Calculated properties

Experiment gives undoped Ca2Nb2O7 (phase not stated) a band gap of 4.3 eV (powder). DD-r2SCANH gives Rh substituting for Nb in Ca2Nb2O7 in Fd-3m (1 in 8) a calculated widest gap near the Fermi level of 1.456 eV, a calculated gap between filled and empty levels of 0.719 eV, a net spin moment of the cell of 2 μB and a largest spin moment on one atom of 1.092 μB.
SevenNet-l3i5+D3(BJ) (machine-learned potential) predicts that GaSeF in Pnnm (remark: without LO-TO splitting) has a highest zone-center phonon frequency of 527 cm-1.
LDA gives an atomically thin sheet of Pb8S4TeSe3 (remark: doubtful) an ionization energy of 4.65 eV.
HSE12s gives a film with its surfaces parallel to the (100) planes of intermetallic BaPtGa3 (about 11 Å thick, with Al for the outermost Ga) a work function of 3.64 eV.
HSE gives the (1 0 0) surface plane of aluminum molybdenum oxide Al2MoO6 in P4_2/mnm (9.0 Å film) an electron affinity of 6.43 eV.
HSE predicts that the (110) surface of ThNiSi in I41md (4.3 Å film) (remark: doubtful: it includes the strain energy of another functional's geometry) has a surface energy of 1.57 J/m2.
HSE predicts that the calcium iridium aluminum silicide CaIrAl4Si2 in P4/mmm has a density of states within about 0.4 eV of the Fermi level of 0.169 states/eV per atom.
HSE gives an intermetallic Ti5Cu(1 0 0) slab in Cmmm (6.0 Å film) a density of states within about 0.2 eV of the Fermi level of 0.744 states/eV per atom.
Experimentally, undoped V2O5 (Pmmn) has a band gap of 2.34 eV. DD-RSH-CAM gives zirconium on the vanadium site (Zr_V) in shcherbinaite (divanadium pentoxide) (1 in 8) a calculated widest gap near the Fermi level of 4.258 eV, a calculated gap between filled and empty levels of 4.258 eV, a net spin moment of the cell of 1 μB and a largest spin moment on one atom of 0.784 μB.
HSE03 gives a neutral tin vacancy defect (VSn) in a sheet of lithium tin bromide LiSnBr3 (20-atom cell) (remark: doubtful) an ionization energy of 6.71 eV.
r²SCAN gives Ga7AlN5P3 in Pm a lattice constant a of 5.638 Å, a lattice constant b of 3.415 Å and a lattice constant c of 11.89 Å.
r2SCAN+rVV10 predicts that a Zr2N2O(1 0 0) slab in I4/mmm (6.0 Å film) has an electron affinity of 2.11 eV.
HISS predicts that the (1 0 1) surface plane of lanthanum titanium nitride La3Ti2N6 in I4/mmm (7.7 Å film) has a calculated band gap of 0.00 eV.
PBEsol+DMFT predicts that Cd substituting for Ni (site 1 of 2) in α-NiMoO4 in C2/m (1 in 4) has a largest lasting moment of a d shell in the paramagnet of 1.860 μB and a largest instantaneous moment of a d shell of 1.905 μB.
rev-vdW-DF2 gives an atomically thin sheet of BSe (boron monoselenide) in R3m (2 layers) an electron affinity of 3.29 eV.
r²SCAN gives zirconium on the scandium site (ZrSc) in intermetallic Mg2Sc3Pd3 in P6_3/mcm (1 in 12) a substitution energy of 0.35 eV.